Calculated properties

Q: What does r2SCAN meta-GGA give for Cu3S2Se2Ta (Cmm2)?
A: The position of the strongest Raman peak is 273 cm⁻¹, the percent area of the most intense Raman band is 24, the scattering efficiency of the most intense Raman band is 850 ×10⁻⁹ per cm per sr, the Raman scattering efficiency integrated over the whole spectrum is 3600 ×10⁻⁹ per cm per sr and the average ion-clamped dielectric constant is 6.22.